Simulation summary

rock-salt ScAs (Fm-3m), neutral As interstitial, 32-atom cell, As-rich
functional: PBE
remark: doubtful: it includes the strain energy of another functional's geometry
E_form: 4.72 eV

tetragonal Sr-Al compound SrAl₄ (#139), neutral aluminum vacancy (5-fold site), Sr-rich case, periodic cell with 25 atoms
functional: r2SCAN
E_form: 0.77 eV

tetragonal K₃BaSe₂Cl (#123), neutral selenium-on-chlorine antisite, 28-atom supercell, referenced to the pure elements
functional: PET-OMat-S (machine-learned potential)
E_form: 2.42 eV

trigonal Bi₃Te₂Se (#156), neutral bismuth-on-selenium antisite (3-fold site), 36-atom supercell, referenced to the pure elements
functional: PET-OMat-S+D3(BJ) (machine-learned potential)
E_form: 0.73 eV

triclinic BiSbAs₂O₁₀ (#2), neutral oxygen vacancy (site 3 of 5), 28-atom supercell, referenced to the pure elements
functional: PBEsol
E_form: 0.36 eV

orthorhombic ordered Ga₀.₁₂₅Al₀.₈₇₅ (#65), neutral aluminum vacancy (next to 11 Al and 1 Ga), Ga-rich case, periodic cell with 32 atoms
functional: PET-OMat-S (machine-learned potential)
E_form: 0.52 eV

trigonal GeSi₁₁ (#156), neutral hydrogen interstitial, Si-rich case, periodic cell with 48 atoms
functional: LDA
E_form: 1.12 eV

cubic Y₃InP₄ (yttrium indium phosphide) (#221), neutral yttrium-on-indium antisite, 32-atom supercell, referenced to the pure elements
functional: optB88-vdW
remark: doubtful: it includes the strain energy of another functional's geometry
E_form: -3.75 eV